Simulation summary

Cl_O in amorphous In-Ga-Zn-O (In:Ga:Zn = 4:1:1), per-site values, averaged by DFT-HSE06 (remark: a learned potential made the glass; not checked against measurements; a lower hop is often missed; one hop doesn't show how mobile it is; the sites that gave a value needn't be typical) -> minimum E_a for a single Cl hop (q = +1) 1.05 eV
interstitial N2 molecule in amorphous In-Ga-Zn oxide (In:Ga:Zn = 3:2:1), averaged over sites lining the voids by DD-PBE0 (remark: a learned potential made the glass; not checked against measurements; a lower hop is often missed; one hop doesn't show how mobile it is) -> barrier height of the easiest single hop of N2 to a new site, charge state 0 1.59 eV
Cl_O in amorphous In-Zn oxide (In:Zn = 1:2), per-site values, averaged by HISS (remark: a learned potential made the glass; not checked against measurements; a lower hop is often missed; one hop doesn't show how mobile it is) -> minimum E_a for a single Cl hop (q = +1) 1.96 eV
V_O in a-Sn-Zn-O (Sn:Zn = 1:2), averaged over 6 sites with 1 Sn and 2 Zn around the O site by DFT-HSE06 (remark: a learned potential made the glass; not checked against measurements) -> lowest single-step vacancy migration energy, charge state +2 0.64 eV